{"formula": "the transition state of the gas-phase protolysis Zr(CH3O)Cl3 + CH3OH → Zr(CH3O)2Cl2 + HCl", "case": "singlet path", "xc": "ωB97X-D3(BJ)", "length of the Zr-Cl bond being cleaved [angstrom]": 2.86, "breaking-bond Zr-Cl MBO": 0.34, "length of the H-O bond being cleaved [angstrom]": 1.47, "breaking-bond H-O MBO": 0.17, "length of the forming Zr–O bond [angstrom]": 2.01, "Mayer bond order of the forming Zr-O bond": 0.72}